We ran r2SCAN, against HSE06's band edges on a vanadium-on-W substitution in orthorhombic WO3 [Pbcm, orthorhombic] and found that its donor ionization energy is 1.63 eV, its acceptor charge transition level referenced to the VBM is 1.27 eV and its deepest defect level measured from the nearest band edge is 1.27 eV.
When monoclinic Ta3Bi7O18 (100) [C2/m, monoclinic] is calculated with DFT (r2SCAN), the surface energy γ is 0.75 J/m2.
When rhombohedral MgCrTiP3O12 [R3c, rhombohedral] is calculated with r2SCAN+U, the shear modulus G is 71 GPa and the Young's modulus E is 182 GPa.
When tetragonal Pb2Ca2TlTe5 [I4/mmm, tetragonal] is calculated with DFT (r2SCAN), the formation energy per atom is -1.00 eV atom⁻¹.
We ran DFT (r2SCAN) on tetragonal FeTi3As2 [P-4m2, tetragonal] and found that its computed E_g is 0.00 eV.
When orthorhombic Cu5Ni [Cmmm, orthorhombic] is calculated with DFT (r2SCAN), the B_0 is 174 GPa.
We ran DFT (r2SCAN) on triclinic CuGe12Si16P3 (010) [P1, triclinic] and found that its surface energy γ is 1.20 J/m2.
We ran DFT (r2SCAN) on triclinic RuHg3Mg8S12 [P1, triclinic] and found that its D_calc is 3.84 g/cm^3 and its energy of cohesion is 3.45 eV atom⁻¹.